Computed values

- silicon monotelluride (SiTe) (#160), gap: HSE06, wavelength: 248, period: 100, width: 30, height: 150: r2SCAN+rVV10, with independent particles film's refractive index n at 248 nm 1.35, film's extinction coefficient k at 248 nm 1.97
- CaCuO2 (#123), gap: G0W0, wavelength: 248, period: 100, width: 30, height: 150: r2SCAN with the gap of VASP's G0W0@r2SCAN, with independent particles film's refractive index n at 248 nm 1.85, film's extinction coefficient k at 248 nm 0.65
- rhombohedral germanium selenide, gap: own, wavelength: 248, period: 100, width: 30, height: 150: r2SCAN+D4, with independent particles film's refractive index n at 248 nm 1.50, film's extinction coefficient k at 248 nm 2.74
- 4H-silicon carbide, gap: own, wavelength: 248, period: 100, width: 30, height: 150: r2SCAN with the gap of ABINIT's r2SCAN, with independent particles film's refractive index n at 248 nm 3.44, film's extinction coefficient k at 248 nm 0.25
- LaMgBi2 (#129), gap: HSE06, wavelength: 248, period: 100, width: 30, height: 150: PBEsol, with independent particles film's refractive index n at 248 nm 1.20, film's extinction coefficient k at 248 nm 2.63
- nickel orthotitanate (Ni2TiO4) (#227), gap: G0W0, wavelength: 248, period: 100, width: 30, height: 150: r2SCAN with the gap of VASP's G0W0@r2SCAN, with independent particles film's refractive index n at 248 nm 2.69, film's extinction coefficient k at 248 nm 0.57
- orthorhombic dysprosium orthoferrite, gap: own, wavelength: 248, period: 100, width: 30, height: 150: r2SCAN+U, with independent particles film's refractive index n at 248 nm 1.98, film's extinction coefficient k at 248 nm 0.80
- γ-Nb4N3 (#139), gap: HSE06, wavelength: 248, period: 100, width: 30, height: 150: PBEsol, with independent particles film's refractive index n at 248 nm 1.96, film's extinction coefficient k at 248 nm 2.02